Simulation summary

r2SCAN+rVV10 predicts that orthorhombic Ca3GeO(121) on top of cubic Si(110) has a work of separation per unit area of 1.63 J/m^2, a minimum interfacial distance of 2.56 Å and an interfacial dipole of -2.83 eV.
r2SCAN+rVV10 predicts that Fm-3m VH2(110) on P-421m AgYTe2(100) (remark: this method failed a lab check: work of separation) has a work of separation per unit area of 0.861 J/m^2.
r2SCAN+rVV10 gives the Tl(0001)/Al-ended Nb2AlC(0001) interface an interface separation energy of 1.43 J/m^2, a work of adhesion (capped at twice the metal surface energy) of 0.938 J/m^2, an equilibrium wetting angle θeq of 0 ° and an interface distance d_int of 2.56 Å.
r2SCAN+rVV10 predicts that orthorhombic Sr2Ta2O7(010) on top of monoclinic Gd3BiO3(100) has a work of separation per unit area of 1.08 J/m^2, a minimum interfacial distance of 2.36 Å and an interfacial dipole of 0.265 eV.
r2SCAN+rVV10 gives tetragonal La2O2Te(103) on top of tetragonal LaOF(100), lattice match 2 a work of separation per unit area of 0.730 J/m^2, a minimum interfacial distance of 2.35 Å and an interfacial dipole of 1.17 eV.
r2SCAN+rVV10 predicts that CaF2-type NiSi2(111) on top of orthorhombic antiperovskite Ca3AsN(100), lattice match 4 (remark: this method failed a lab check: work of separation) has a work of separation per unit area of 1.25 J/m^2.
r2SCAN+rVV10 predicts that hexagonal V2AlC(0001) on top of yellow TlI(010) (remark: this method failed a lab check: work of separation) has a work of separation per unit area of 1.55 J/m^2.
r2SCAN+rVV10 predicts that Fm-3m Cu(100) on C2/m CoGe(100), fit 2 has a work of separation per unit area of 3.01 J/m^2, a minimum interfacial distance of 2.40 Å and a contact potential difference Φ(Cu) − Φ(CoGe) of -0.109 eV.
r2SCAN+rVV10 predicts that orthorhombic Ni2Si(001) on top of foordite SnNb2O6(100) (remark: this method failed a lab check: work of separation) has a work of separation per unit area of 1.05 J/m^2.
r2SCAN+rVV10 predicts that orthorhombic PtSi(011) on top of rhombohedral RbSmSe2(11-20) (remark: this method failed a lab check: work of separation) has a work of separation per unit area of 0.990 J/m^2.
r2SCAN+rVV10 predicts that body-centered cubic Li(111) on top of cubic ScPt3(111) has a work of separation per unit area of 2.68 J/m^2, a minimum interfacial distance of 2.53 Å and a contact potential difference Φ(Li) − Φ(ScPt3) of -2.04 eV.
r2SCAN+rVV10 predicts that face-centered cubic Pt(111) on top of orthorhombic ZnSiN2(100) (remark: this method failed a lab check: work of separation) has a work of separation per unit area of 2.34 J/m^2.